Simulation summary

CH3CH(CH3)CH3* dissociation to CH3C(CH3)CH3* and H* on the Mo/N termination of β-Mo2N(001) by r2SCAN+rVV10//rev-vdW-DF2 (remark: not checked against measurements) -> reaction energy (each species adsorbed separately) -0.11 eV
B + Ba system (two neutral atoms in free space), lowest electronic state found, interaction energy divided by the bare nuclear Coulomb repulsion by scalar-relativistic r2SCAN (remark: not checked against measurements) -> screening function (0.45 Å apart) 0.0911, screening function (0.5 Å apart) 0.0760, screening function (0.6 Å apart) 0.0531, screening function (0.7 Å apart) 0.0379, screening function (0.8 Å apart) 0.0280, screening function (0.9 Å apart) 0.0210
clean Ir(111), Al atom (bonded to 3 Cl, and to Ir of the surface) of intact adsorbed AlCl3, 0.98 nm⁻² coverage by RPBE ΔSCF on r2SCAN+rVV10 geometries (remark: not checked against measurements) -> core-level Al 2p3/2 binding-energy shift (relative to Al bonded to 3 Cl in gaseous AlCl3, after adding the adsorbate-free surface's work function) -3.55 eV
HfO2 (space group Pca21), interstitial H next to interstitial H, charge 0, C1 symmetry, local vibrational mode: the highest of 4, mainly a stretch of H-H by RPBE at r2SCAN's lattice -> harmonic wavenumber 4132 cm-1
bare Pt(111), one impact of a neutral 6.8 eV Xe atom, incident at 30° from the normal, on a line that passes 0.41 Å from Pt at the top and 0.81 Å from Pt 2.3 Å below the top, slab at 0 K by r2SCAN molecular dynamics (remark: one trajectory, not a mean) -> kinetic energy of the atoms that stay (at the run's end, after 346 fs) 2.29 eV, gain in potential energy (at the run's end, after 346 fs) 1.69 eV, energy carried off by the damping that stands for the surrounding solid (at the run's end, after 346 fs) 0.89 eV
Hf2CuGe4 (space group Cmcm), r2SCAN-relaxed structure, c < a < b by r2SCAN + spin-orbit coupling -> ballistic conductance per area (across the (111) plane) 0.342 ×10¹⁵ S/m²
Al(CH3CH(CH2)CH3)(acac)* → Al(CH3CH(CH2)CH3)* + acac* on Al/Rh-terminated RhAl(110), acac: acetylacetonate by harmonic transition-state theory on rev-vdW-DF2 (remark: this method missed its lab check on barriers; no saddle was found on the path) -> log10 of the forward rate constant in s⁻¹ (200 °C) 0.4, log10 of the forward rate constant in s⁻¹ (300 °C) 2.9, log10 of the forward rate constant in s⁻¹ (400 °C) 4.7, log10 of the backward rate constant in s⁻¹ (300 °C, per site at unit coverages) 9.4
the gas-phase dissociative ionization e⁻ + InMeF(dmp) → InMeF + dmp⁺ (rearranged) + 2 e⁻, dmp: 3-dimethylaminopropyl by r2SCAN-D4//ωB97X-D3(BJ) (remark: not checked against measurements) -> thermochemical threshold energy at 0 K 8.16 eV
F⁻-induced Si–O bond scission in the SiO2 model cluster Si(OH)3-OSiH3 in water, no further explicit waters, etchant at 1 mol/L, associative path by ωB97M-V/SMD//B3LYP-D4 (remark: this method missed its lab check; with so few waters the separated reactants lie too high, so the etchant seems too reactive) -> electronic energy of the reactant complex relative to the separated reactants -60.3 kJ/mol, electronic energy of the first transition state relative to the separated reactants (Si-F forms) -60.6 kJ/mol, electronic energy of the intermediate relative to the separated reactants (adduct) -94.1 kJ/mol, electronic energy of the second transition state relative to the separated reactants (Si-O breaks) -42.9 kJ/mol, electronic energy of the product complex relative to the separated reactants -58.9 kJ/mol
V_O in low-density a-InGaZnO4 (5.24 g/cm³), number of atoms: 168, sample index: 2 by HISS (remark: a learned potential made the glass; not checked against measurements) -> transition level below conduction band (+2/0, between each charge's most stable site) 0.37 eV
CaAuIn (space group Pnma), at the r2SCAN equilibrium geometry, lattice constants ordered b < a < c by r2SCAN + spin-orbit coupling -> product ρλ of resistivity and mean free path (constant mean free path, along a) 35.3 ×10⁻¹⁶ Ω m², product ρλ of resistivity and mean free path (constant mean free path, along b) 17.4 ×10⁻¹⁶ Ω m², product ρλ of resistivity and mean free path (constant mean free path, along c) 22.1 ×10⁻¹⁶ Ω m², product ρλ of resistivity and mean free path (constant mean free path, from the conductivity's mean over directions) 22.9 ×10⁻¹⁶ Ω m²
amorphous ZrO2 on amorphous Al2O3, Al atom (bonded to 3 O at 1.82 to 1.98 Å and 1 Al at 2.77 Å; 1.4 Å from the defect's centre; 2.9 Å into the amorphous Al2O3 from the interface) at an O vacancy (charge 0; 3.1 Å into the amorphous Al2O3 from the interface) in a stack by HSE06 ΔSCF (remark: atoms' shifts narrowly missed their lab check; one small model of the interface; includes a wider rearrangement of the stack; the frozen core made Al's shifts 12% off in test molecules) -> core-level Al 2p binding-energy shift (relative to the mean line inside the amorphous Al2O3 without the defect) -0.98 eV